When trigonal ordered Mg0.25Zn0.75S in P3m1, trigonal is calculated with r2SCAN+D3(BJ), the lowest optical-branch frequency at the BZ center (negative for an imaginary mode) is 52.82 cm^-1.
We ran PBEsol+D3(BJ) on rhombohedral AlGaNP in R3m, rhombohedral (at a pressure of 2.5 GPa) and found that its lowest optical-branch frequency at the BZ center (negative for an imaginary mode) is 107.9 cm^-1.
When triclinic KMoS2 in P-1, triclinic is calculated with SevenNet-l3i5 (machine-learned potential) (remark: doubtful), the lowest optical-branch frequency at the BZ center (negative for an imaginary mode) is 51.26 cm^-1.
We ran PET-MAD-S 1.6+D3(BJ) (machine-learned potential) on AlB3N4 in Imm2 (at 4.5 GPa) and found that its lowest optical-branch frequency at the BZ center (negative for an imaginary mode) is -238.3 cm^-1.
We ran MACE-MPA-0+D3(BJ) (machine-learned potential) on trigonal magnesium tin nitride in P3m1, trigonal and found that its lowest optical-branch frequency at the BZ center (negative for an imaginary mode) is 115.5 cm^-1.
We ran MACE-MPA-0 (machine-learned potential) on trigonal CrN3TaW in P3m1, trigonal and found that its lowest optical-branch frequency at the BZ center (negative for an imaginary mode) is 90.84 cm^-1.
When cubic Cr3Pb in Pm-3n, cubic is calculated with DFT (LDA) (remark: doubtful), the lowest optical-branch frequency at the BZ center (negative for an imaginary mode) is 60.63 cm^-1.
We ran PBE+D3(BJ) on indium nitride and found that its lowest optical-branch frequency at the BZ center (negative for an imaginary mode) is 77.91 cm^-1.
We ran DFT-PBE on rhombohedral HgSSeZn in R3m, rhombohedral (+2% (0001) biaxial strain) and found that its lowest optical-branch frequency at the BZ center (negative for an imaginary mode) is 35.16 cm^-1.
We ran PET-OMat-S (machine-learned potential) on tetragonal AsAuCu in P4/nmm, tetragonal and found that its lowest optical-branch frequency at the BZ center (negative for an imaginary mode) is 27.68 cm^-1.
We ran DFT-r2SCAN on trigonal ordered Sn0.25Si0.25Ge0.5 in P3m1, trigonal (+2.4% axial strain along [11-20] at fixed cross-section) and found that its lowest optical-branch frequency at the BZ center (negative for an imaginary mode) is 44.54 cm^-1.
When Au2BrI in R3m is calculated with PET-OMat-S (machine-learned potential), the lowest optical-branch frequency at the BZ center (negative for an imaginary mode) is -38.24 cm^-1.
We ran PET-OMat-S (machine-learned potential) on monoclinic Ge4NiPdPt2 in Pm, monoclinic and found that its lowest optical-branch frequency at the BZ center (negative for an imaginary mode) is 60.66 cm^-1.
We ran DFT-PBEsol on MgO in Fm-3m (+1% biaxial strain in the (001) plane) and found that its lowest optical-branch frequency at the BZ center (negative for an imaginary mode) is 361.6 cm^-1, its mean electronic dielectric constant ε∞ is 3.183, its long-wavelength index of refraction (isotropic average) is 1.784 and its double refraction (ne − no) is -0.011. Experiment gives unstrained MgO (Fm-3m) an electronic permittivity of 3.01 (single crystal, two-oscillator Lorentz fit, IR reflectance dispersion analysis) and a refractive index of 1.7 (at 2200 nm, 298 K).
We ran PET-OMAD-S (machine-learned potential) on cubic GeLi3 in Fm-3m, cubic and found that its lowest optical-branch frequency at the BZ center (negative for an imaginary mode) is 221.5 cm^-1.
When trigonal ordered Mg0.5Zn0.5Se in P3m1, trigonal is calculated with DFT (LDA) (remark: doubtful), the lowest optical-branch frequency at the BZ center (negative for an imaginary mode) is 46.85 cm^-1.
We ran DFT-PBEsol on rhombohedral sodium metaphosphate in R-3c, rhombohedral (remark: doubtful) and found that its lowest optical-branch frequency at the BZ center (negative for an imaginary mode) is 130.7 cm^-1.
When orthorhombic ordered Sn0.5Si0.5O2 in Fmmm, orthorhombic is calculated with rigid-ion Morse (force field), the lowest optical-branch frequency at the BZ center (negative for an imaginary mode) is -80.96 cm^-1.
When fluorite-type SiO2 in Fm-3m is calculated with DFT-PBEsol, the lowest optical-branch frequency at the BZ center (negative for an imaginary mode) is 286.8 cm^-1, the mean electronic dielectric constant ε∞ is 4.356, the long-wavelength index of refraction (isotropic average) is 2.087 and the double refraction (ne − no) is 0.000. As measured, SiO2 (quartz (amethyst), P3121) has a size of the birefringence of 0.009 (single crystal). As measured, SiO2 (quartz, P3121) has a refractive index of 1.553 (at 589.3 nm, 293 K). As measured, SiO2 (α-quartz, P3121) has an electronic permittivity of 2.4.
When cuprite (cuprous oxide) (+4.5% (001) biaxial strain) is calculated with PET-OMAD-S+D3(BJ) (machine-learned potential), the lowest optical-branch frequency at the BZ center (negative for an imaginary mode) is 67.01 cm^-1.
When rhombohedral indium oxide in R3m, rhombohedral is calculated with DFT-PBE, the lowest optical-branch frequency at the BZ center (negative for an imaginary mode) is 88.07 cm^-1.
We ran PBE+D3(BJ) on antifluorite potassium sulfide and found that its lowest optical-branch frequency at the BZ center (negative for an imaginary mode) is 130.6 cm^-1.
When ScNbS4 in P-6m2 is calculated with PBE+D3(BJ), the lowest optical-branch frequency at the BZ center (negative for an imaginary mode) is -41.95 cm^-1.
When Fe7W in Im-3m is calculated with EAM (force field), the lowest optical-branch frequency at the BZ center (negative for an imaginary mode) is 119.4 cm^-1.
When monoclinic indium monosulfide in C2/m, monoclinic (using the InSe cell parameters) is calculated with PBE+D3(BJ), the lowest optical-branch frequency at the BZ center (negative for an imaginary mode) is 64.68 cm^-1.
When CaFeH3 in Pm-3m is calculated with SevenNet-l3i5 (machine-learned potential), the lowest optical-branch frequency at the BZ center (negative for an imaginary mode) is 132.2 cm^-1.
When tetragonal ordered Cd0.5Zn0.5Te in P-4m2, tetragonal is calculated with DFT (LDA), the lowest optical-branch frequency at the BZ center (negative for an imaginary mode) is 35.62 cm^-1.
We ran DFT (LDA) on hexagonal ordered Si0.5Sn0.5 in P63mc, hexagonal (+1% (0001) biaxial strain, out-of-plane dimension fixed) and found that its lowest optical-branch frequency at the BZ center (negative for an imaginary mode) is 43.42 cm^-1.
When AlBAs2 in R3m is calculated with DFT (LDA), the lowest optical-branch frequency at the BZ center (negative for an imaginary mode) is 85.65 cm^-1.
We ran MACE-MPA-0 (machine-learned potential) on murdochite-type Mg6MnO8 and found that its lowest optical-branch frequency at the BZ center (negative for an imaginary mode) is 175.4 cm^-1.
When GaB2As2Sb in P3m1 is calculated with PET-OMAD-S (machine-learned potential), the lowest optical-branch frequency at the BZ center (negative for an imaginary mode) is 64.49 cm^-1.
We ran GFN1-xTB (tight binding) on anatase (titanium dioxide) (+2.4% axial strain along [001] at fixed cross-section) and found that its lowest optical-branch frequency at the BZ center (negative for an imaginary mode) is -101.3 cm^-1.